Q: What does revPBE give for V6O13 in C2/m?
A: The formation energy is -2.21 eV/atom.
When it is measured, the formation enthalpy is -4420 kJ/mol (298 K).

Task: estimate the DFT (PBEsol) result for powellite (CaMoO4).
Answer: formation energy -2.60 eV/atom
Experiment gives CaMoO4 (I41/a) a formation enthalpy of -372.3 kcal/mol (298 K).